Simulation summary

Mg4V3O7 in I4/mmm, no. 139
functional: r2SCAN+U
formation energy: -2.64 eV per atom

Ti4MnIn2Ga(010) in Pmmm, no. 47
functional: DFT-r2SCAN
work function: 4.14 eV